{"compound": "Cu2BSe3", "space_group": "Cmc21", "method": "r2SCAN", "Drude plasma frequency [eV]": 2.48, "root-mean-square Fermi velocity [×10⁵ m/s]": 2.62, "ρ_0 × λ [×10⁻¹⁶ Ω m²]": 22.4, "lowest Drude plasma frequency [eV]": 2.04, "Drude plasma energy (maximum over directions) [eV]": 2.72, "ρλ along the most favorable axis [×10⁻¹⁶ Ω m²]": 18.7}
{"compound": "orthorhombic Ag2Ba3In3", "space_group": "Cmcm, #63", "method": "r2SCAN", "atomic volume [Å3/atom]": 32.7}
{"compound": "Sr2Ca3Si7", "space_group": "P-62m", "method": "r2SCAN", "remark": "metallic, and in good metals electrons carry most of the heat", "Pugh's ratio B/G": 1.47, "longitudinal sound velocity [km s⁻¹]": 6.23, "v_t [km s⁻¹]": 3.73, "average speed of sound [km s⁻¹]": 4.12, "T_D [K]": 429, "minimum lattice thermal conductivity κ_min [W/(m·K)]": 0.93}
{"compound": "tetragonal Ba4O5Sr", "space_group": "I4/m, #87", "method": "r2SCAN shifted to the HSE06 gap", "long-wavelength index of refraction": 1.91, "optical permittivity ε_opt": 3.64, "index of refraction at 589 nm": 1.95, "Δn(λ → ∞)": 0.003, "Δn at 589 nm": 0.003, "reciprocal dispersive power": 28}
{"compound": "monoclinic MoPd6Pt2", "space_group": "C2/m, #12", "method": "r2SCAN", "second-order elastic constant C44 [GPa]": 107, "second-order elastic constant C55 [GPa]": 101, "second-order elastic constant C66 [GPa]": 111, "second-order elastic constant C15 [GPa]": -4.1, "second-order elastic constant C25 [GPa]": 2.5, "second-order elastic constant C35 [GPa]": -1.6}
{"compound": "monoclinic Al5Fe6", "space_group": "C2/m, #12", "method": "r2SCAN", "magnetic moment [μB/atom]": 1.28}
{"compound": "tetragonal Pt12SnY3", "space_group": "P4/mmm, #123", "method": "r2SCAN", "mean net atomic charge of Y from Bader analysis [e]": 1.80, "mean net atomic charge of Pt from Bader analysis [e]": -0.55, "mean net atomic charge of Sn from Bader analysis [e]": 1.24}
{"compound": "orthorhombic BaGa3Ni2", "space_group": "Cmcm, #63", "method": "r2SCAN", "interband ε_2 at 3 eV": 13, "interband ε_2 at 5 eV": 8.5}
{"compound": "tetragonal Ca5GaSi2", "space_group": "I4/mcm, #140", "method": "r2SCAN", "bulk modulus K [GPa]": 39}
{"compound": "monoclinic C6H11NO4", "space_group": "C2, #5", "method": "r2SCAN+rVV10", "calculated minimum direct energy gap [eV]": 5.11}
{"compound": "monoclinic BiSe6Y3", "space_group": "P21/m, #11", "method": "r2SCAN+rVV10 shifted to the HSE06 gap", "long-wavelength index of refraction": 2.96, "optical permittivity ε_opt": 8.77, "index of refraction at 589 nm": 3.41, "Δn(λ → ∞)": 0.076, "Δn at 589 nm": 0.115, "absorption threshold for vertical transitions at α = 1 μm⁻¹ [eV]": 2.32}
{"compound": "cubic CrRu2Si", "space_group": "Fm-3m, #225", "method": "r2SCAN", "calculated E_g [eV]": 0.32}